{"formula": "ReTiCa2O6", "sg": "P-1", "xc": "r2SCAN", "density ρ [g/cm³]": 5.55, "crystal binding energy relative to isolated atoms [eV/atom]": 6.14}